According to HSE06 with spin-orbit coupling where it matters, at 300 K, PbSe [I41/amd] (carriers: electrons) has a density-of-states mass of the electrons in HSE06 of 0.61 mₑ.

At the HSE06 with spin-orbit coupling where it matters, at 300 K level, Ge₂SeS [P2₁/m] (carriers: electrons) shows a density-of-states mass of the electrons in HSE06 of 1.30 mₑ.